{"compound": "A-lanthanum oxide", "system": "Sr incorporated on the La sublattice next to Al incorporated on the La sublattice, charge state -1, C1 symmetry, close to Cs", "method": "PBEsol at r2SCAN's lattice", "average Al–O bond length over 4 bonds to the defect Al [Å]": 1.811}